Computed values

cesium telluride (Cs₂Te) (I4₁/amd) by DFT (PBE) -> ρ 2.55 g/cm^3, cohesive energy per atom 2.22 eV atom⁻¹; vs experiment: Cs2Te (Pnma): density 4.3 g/cm³ (pycnometric)
Ba₂Mg₁₄Pt₃ (R-3m) by DFT (r2SCAN) -> ρ 4.64 g/cm^3, E_compound − E_competing phases 29 meV/atom, cohesive energy per atom 2.77 eV atom⁻¹, total DOS at the Fermi energy 0.44 per eV per atom
Ca₂La₆O₉ (P-3m1) by DFT (r2SCAN) -> ρ 5.38 g/cm^3, E_compound − E_competing phases 70 meV/atom, cohesive energy per atom 6.35 eV atom⁻¹, total DOS at the Fermi energy 0.28 per eV per atom
potassium dithionate (K₂S₂O₆) (P-3m1) by DFT (PBE) -> ρ 2.30 g/cm^3, E_compound − E_competing phases 45 meV/atom, cohesive energy per atom 4.27 eV atom⁻¹; vs experiment: K2S2O6 (P321): density 2.277 g/cm³
Mg2VCl6 (P-31m) by r²SCAN+U+rVV10 -> ρ 2.63 g/cm^3, E_compound − E_competing phases 0 meV/atom
BaFe2As2 (I4/mmm) by DFT (r2SCAN) -> ρ 6.15 g/cm^3, E_compound − E_competing phases -90 meV/atom, cohesive energy per atom 4.11 eV atom⁻¹, total DOS at the Fermi energy 0.09 per eV per atom
FeZnAs (P4/nmm) by DFT (r2SCAN) -> ρ 7.21 g/cm^3, cohesive energy per atom 3.11 eV atom⁻¹, total DOS at the Fermi energy 0.188 per eV per atom
TlFe(SeO3)2 (R3) by DFT (PBE) -> ρ 4.77 g/cm^3, E_compound − E_competing phases 10 meV/atom, cohesive energy per atom 3.99 eV atom⁻¹
Mn₃CoSb₂Te₂ (P2/m) by r²SCAN+rVV10 -> ρ 7.11 g/cm^3, E_compound − E_competing phases 144 meV/atom, cohesive energy per atom 3.48 eV atom⁻¹, total DOS at the Fermi energy 0.34 per eV per atom
quadruple perovskite CeCu3Fe4O12 (Im-3) by r²SCAN+U -> ρ 6.12 g/cm^3, E_compound − E_competing phases 44 meV/atom, total DOS at the Fermi energy 0.31 per eV per atom
magnesium thioaluminate (MgAl₂S₄) (P-3m1) by DFT (r2SCAN) -> ρ 2.32 g/cm^3, E_compound − E_competing phases 27 meV/atom, cohesive energy per atom 4.33 eV atom⁻¹
NiCr₂Se₄ (C2/m) by r²SCAN+rVV10 -> ρ 6.15 g/cm^3, E_compound − E_competing phases -3 meV/atom, cohesive energy per atom 4.01 eV atom⁻¹